Simulation summary

- In4GaAs3Sb2 in R3m, +1.5% biaxial strain in the (11-20) plane: PET-OMAD-S (machine-learned potential) (remark: without LO-TO splitting) ω_max(Γ) 212 cm^-1
- K2AlH5 in P4/mmm: DFT (r2SCAN) (remark: without LO-TO splitting) ω_max(Γ) 1516 cm^-1
- α-platinum(IV) oxide in P-3m1: r²SCAN+D3(BJ) (remark: without LO-TO splitting) ω_max(Γ) 579 cm^-1; vs measured: highest zone-centre phonon 560 cm⁻¹ (α, Eg, highest of Raman-active modes only, Raman scattering)
- Bi2 La1 in Pnma: DFT (PBEsol) (remark: without LO-TO splitting) ω_max(Γ) 124 cm^-1
- TaNbWMo in I4/mmm, -1.5% biaxial strain in the (001) plane: MACE-MPA-0 (machine-learned potential) (remark: without LO-TO splitting) ω_max(Γ) 235 cm^-1
- Ir2CuAl in Fm-3m: HISS (remark: without LO-TO splitting) ω_max(Γ) 332 cm^-1
- BeCN2 in I-4m2: DFT (PBEsol) (remark: without LO-TO splitting) ω_max(Γ) 2165 cm^-1
- As1 Cu1 Ge1 Te1 in R3m: PET-MAD-S 1.6 (machine-learned potential) (remark: without LO-TO splitting) ω_max(Γ) 245 cm^-1
- Hg2 S1 Te3 Zn2 in Pm: DFT (r2SCAN) (remark: without LO-TO splitting) ω_max(Γ) 236 cm^-1
- F1 H2 K3 in Immm: r²SCAN+D3(BJ) (remark: without LO-TO splitting) ω_max(Γ) 727 cm^-1
- Ti5Ga in Cmmm: SevenNet-0 (machine-learned potential) (remark: doubtful: it relaxed to a cell whose proportions differ from the given one's by over 8%; without LO-TO splitting) ω_max(Γ) 176 cm^-1
- Br4 Cu1 Ga1 in I-4: DFT (r2SCAN) (remark: without LO-TO splitting) ω_max(Γ) 260 cm^-1
- Ir5 Ni1 in P4/mmm, +2% equibiaxial strain in (110), other strain components zero: hybrid DFT (HSE06) (remark: without LO-TO splitting) ω_max(Γ) 238 cm^-1
- Co4NiPtGa6 in I4/mmm, at 5 GPa: DFT (PBEsol) (remark: without LO-TO splitting) ω_max(Γ) 299 cm^-1
- NbTi2CN2 in Amm2: SevenNet-0 (machine-learned potential) (remark: without LO-TO splitting) ω_max(Γ) 542 cm^-1
- Cu2 Ge1 La2 Zn1 in P-6m2: DFT (PBEsol) (remark: without LO-TO splitting) ω_max(Γ) 210 cm^-1
- Hf1 N4 Ti2 Zr1 in P3m1: DFT (PBEsol) (remark: without LO-TO splitting) ω_max(Γ) 683 cm^-1
- Mg4 P6 S1 Sb12 in I-43m: DFT (r2SCAN) (remark: without LO-TO splitting) ω_max(Γ) 348 cm^-1
- Ba4 Cl1 H1 N2 in R-3m, with the lattice vectors of Sr4N2HCl: PBE0 (remark: without LO-TO splitting) ω_max(Γ) 958 cm^-1
- N2 Se1 Zr2 in P63/mmc, (0001) biaxial strain, ε = +0.5%: DFT (PBEsol) (remark: without LO-TO splitting) ω_max(Γ) 632 cm^-1
- Ni2B in C2/m: DFT (r2SCAN) (remark: without LO-TO splitting) ω_max(Γ) 691 cm^-1
- Ga1 In1 N1 Sb1 in P4/nmm: PET-MAD-S 1.6 (machine-learned potential) (remark: doubtful: it relaxed to a cell whose proportions differ from the given one's by over 8%; without LO-TO splitting) ω_max(Γ) 552 cm^-1
- Ba2 Bi1 O6 Os1 in R-3: DFT (PBEsol) (remark: not the ground state; without LO-TO splitting) ω_max(Γ) 716 cm^-1
- HgCd3S4 in R3m, on the lattice of HgZn3S4: DFT (PBEsol) (remark: without LO-TO splitting) ω_max(Γ) 388 cm^-1
- Ba2 Cd3 Ge4 Mg1 in C222, (001) biaxial strain, ε = -1%: DFT (PBEsol) (remark: without LO-TO splitting) ω_max(Γ) 244 cm^-1
- Al6 As2 P3 Sb1 in P-4m2: PET-MAD-S 1.6 (machine-learned potential) (remark: without LO-TO splitting) ω_max(Γ) 453 cm^-1
- Ir3 Mg1 Nb2 in P4/mmm: DFT (PBEsol) (remark: without LO-TO splitting) ω_max(Γ) 316 cm^-1
- TaAu2 in P6/mmm: DFT (r2SCAN) (remark: without LO-TO splitting) ω_max(Γ) 175 cm^-1
- Ir1 Pt2 Sn1 in P4/mmm: DFT (PBEsol) (remark: without LO-TO splitting) ω_max(Γ) 191 cm^-1
- Nb1 Ta2 W2 in I4mm: DFT (PBEsol) (remark: without LO-TO splitting) ω_max(Γ) 228 cm^-1
- Mo1 Nb2 Ta1 in C2/m: PET-MAD-S 1.6 (machine-learned potential) (remark: without LO-TO splitting) ω_max(Γ) 189 cm^-1
- Cu1 Ir1 Pt2 in Pmmm: hybrid DFT (HSE06) (remark: without LO-TO splitting) ω_max(Γ) 204 cm^-1